Computed values

| Compound | Symmetry | System | Method | Remark | Result |
|---|---|---|---|---|---|
| orthorhombic AgNa$_2$Cl$_3$ | Immm | -2% (001) biaxial strain | PBEsol+D3(BJ) | - | lowest zone-centre optic mode frequency (negative when imaginary) 59.68 cm-1 |
| Cs5AuBr4 | I4/mmm | - | GGA-PBEsol | - | elastic stiffness coefficient c$_{13}$ 3.52 GPa; elastic stiffness coefficient c$_{33}$ 28.82 GPa; elastic stiffness coefficient c$_{44}$ 2.88 GPa; Voigt-Reuss-Hill Poisson ratio ν$_{VRH}$ 0.303; longitudinal wave velocity of the polycrystalline aggregate 2.132 km/s; v$_t$ (polycrystal) 1.133 km/s |
| orthorhombic Ga$_3$BP$_3$As | Amm2 | - | rev-vdW-DF2 | - | E$_f$ -0.24 eV per atom |
| tetragonal In$_2$SiS | I$\bar{4}$2d | - | r²SCAN | - | calculated E$_{gap}$ 0.96 eV |
| monoclinic PtPdSr$_2$Sb$_2$ | Pc | - | GGA-PBEsol | - | elastic-constant Debye temperature T$_D$ 209.8 K |
| cubic ZnBe$_3$Te$_4$ | P$\bar{4}$3m | - | HSE | - | calculated E$_{gap}$ 2.64 eV |
| L12 Mn3Ge | Pm-3m | - | r²SCAN | - | V/N 13.5 Å³ per atom |
| tetragonal SnCs$_2$Cl$_4$IBr | I4mm | - | GGA-PBEsol | - | bulk modulus 11 GPa |
| orthorhombic InNi$_4$Sc | Cmmm | - | optB86b-vdW | - | D(E) averaged from about 0.2 eV below to about 0.2 eV above E$_F$ 0.775 states/eV per atom |
| beta-MoB2 | R-3m | at 10 GPa | r²SCAN | - | D(E) averaged from about 0.2 eV below to about 0.2 eV above E$_F$ 0.289 states/eV per atom |
| monoclinic Co$_4$Lu$_3$Y | Cm | - | MS-B86bl | doubtful: it includes the strain energy of another functional's geometry | mixing enthalpy with respect to Cmcm YCo and Cmcm LuCo 3.394 meV/atom |
| trigonal TaZrC$_2$ | P$\bar{3}$m1 | - | LDA | - | D(E) averaged from about 0.4 eV below to about 0.4 eV above E$_F$ 0.256 states/eV per atom |
| monoclinic CoBr$_3$ | C2/m | using the IrBr$_3$ cell parameters | r2SCAN+rVV10 | - | average nearest-neighbor distance 2.421 Å; mean distance d$_{avg}$ of the 6 nearest atoms from the Co site 2.423 Å |
| tetragonal ZnPb$_4$S$_3$Se$_2$ | I4mm | - | HSE | - | E$_f$ -0.54 eV per atom |
| rhombohedral TlCsBr$_2$ | R$\bar{3}$m | - | TASK | - | electron effective mass m* 0.60 m_e |
| SrCa2SSe2 | Immm | - | PET-MAD-S 1.6 (machine-learned potential) | - | bulk modulus 51 GPa |